| Formula | Space group | System | Method | Remark | Result |
|---|---|---|---|---|---|
| BaPtGa$_2$ | R$\bar{3}$m | (11$\bar{2}$0) surface, film thickness 8.6 Å | HSE06 hybrid DFT | - | computed energy gap 0.0 eV |
| Mo3Ru2Ni | P-6m2 | (11-20) surface, 8.2 Å film | HSE06 hybrid DFT | doubtful: it includes the strain energy of another functional's geometry | surface energy σ 2.7 J m⁻² |
| ZrSnSe$_4$ | P2/c | two-dimensional crystal, 2 ML | r2SCAN meta-GGA | - | CBM depth below vacuum 5.6 eV |
| AuCuInSn3 | P3m1 | Bi substituting for Sn (site 4 of 6), 1 in 18 | HSE06 hybrid DFT | - | substitution energy E$_{sub}$ 0.2 eV |
| Cs$_2$KRhCl$_6$ | Fm$\bar{3}$m | (110) surface, film thickness 7.4 Å | r²SCAN+SOC | doubtful: it includes the strain energy of another functional's geometry | surface energy σ 0.2 J m⁻² |
| orthorhombic beryllium silicon nitride | Pna2$_1$ | germanium incorporated on the silicon sublattice (Ge$_{\mathrm{Si}}$), 1/8 substitution | DFT (PBEsol) | - | substitution energy E$_{sub}$ 2.5 eV |
| β-PbO2 | P42/mnm | Lu substituting for Pb, 12.5% Lu | DFT (PBEsol) | doubtful | total magnetic moment per cell 0.373 μ_B; largest single-site spin moment (m$_{max}$) 0.094 μ_B |
| LaPt$_2$Ag$_3$ | P6/mmm | strontium incorporated on the lanthanum sublattice (Sr$_{\mathrm{La}}$), 1/6 substitution | SCAN+rVV10 | - | substitution energy E$_{sub}$ 0.9 eV |
| Chevrel-phase Mo$_3$Se$_4$ | - | cadmium incorporated on the molybdenum sublattice (Cd$_{\mathrm{Mo}}$), 1/12 substitution | OFR2 | - | computed gap between the highest occupied and lowest unoccupied levels 0.000 eV |
| InGaAl3P5 | Cm | neutral P vacancy (site 4 of 5), 30-atom cell | r²SCAN+rVV10 | - | total magnetic moment per cell 1 μ_B; largest single-site spin moment (m$_{max}$) 0.098 μ_B |
| Rb$_3$AuBr$_2$ | I4/mmm | sodium incorporated on the rubidium sublattice (Na$_{\mathrm{Rb}}$) (next to 4 Au and 2 Br), 1/15 substitution | r2SCAN meta-GGA | - | substitution energy E$_{sub}$ 0.6 eV |
| HfTaC$_2$ | P4/nmm | - | HSE12s | - | computed energy gap 0.0 eV |
| Ba5Bi2O2 | C2/m | - | SevenNet-l3i5 (machine-learned potential) | - | cell volume per atom 36 Å³ per atom |
| ordered Hf$_{0.375}$Zr$_{0.625}$N | P3m1 | tantalum incorporated on the zirconium sublattice (Ta$_{\mathrm{Zr}}$) (site 2 of 5), 20% Ta-doped | DFT-LDA | - | near-Fermi-level density of states (DOS, window half-width ≈ 0.4 eV) 0.275 states/eV per atom |
| AgF | P63/mmc | - | optB88-vdW | - | near-Fermi-level density of states (DOS, window half-width ≈ 0.4 eV) 0.550 states/eV per atom |
| Zr$_2$Mo$_3$Si$_4$ | P2$_1$/c | - | HSE06 hybrid DFT | doubtful: it includes the strain energy of another functional's geometry | formation energy -0.8 eV/atom |
| RbCl$_2$F | Cm | oxygen incorporated on the fluorine sublattice (O$_{\mathrm{F}}$), 1/9 substitution | r²SCAN0 | doubtful | computed widest gap in the density of states around E$_F$ 3.121 eV |
| ordered Si$_{0.5}$Ge$_{0.4}$Sn$_{0.1}$ | C2 | antimony incorporated on the tin sublattice (Sb$_{\mathrm{Sn}}$), 25% Sb-doped | HSE06 hybrid DFT | doubtful: the k-mesh, or the interpolation on it, may be too coarse | computed widest gap in the density of states around E$_F$ 0.874 eV |
| ZrPdSn | Pnma | (010) surface, film thickness 4.5 Å | HSE06 hybrid DFT | - | vacuum work function 4.5 eV |
| Nb2Ni3 | C2/m | - | r2SCAN meta-GGA | - | computed energy gap 0.0 eV |
| Pb$_3$SnSe$_2$Te$_2$ | P4mm | neutral tellurium-site vacancy (V$_{\mathrm{Te}}$) (next to 6 Pb), 32-atom supercell | rVV10 | - | computed gap between the highest occupied and lowest unoccupied levels 0.000 eV |
| RbMgSbBr$_6$ | P312 | tellurium incorporated on the bromine sublattice (Te$_{\mathrm{Br}}$), 5.56% Te-doped | r2SCAN meta-GGA | - | unit-cell edge length a 7.178 angstrom; lattice constant c 7.719 angstrom; average nearest-neighbor distance at the 2-coordinate dopant site 2.915 angstrom; volume change per atom 1.518 % |
| MnFe$_2$Ni | P4mm | (110) surface, film thickness 3.4 Å | DFT (PBEsol) | doubtful | near-Fermi-level density of states (DOS, window half-width ≈ 0.2 eV) 1.239 states/eV per atom; degree of spin polarisation around E$_F$ -52.22 % |
| Ba$_5$SrSO$_5$ | Cm | - | SevenNet-0 (machine-learned potential) | - | cell volume per atom 23 Å³ per atom |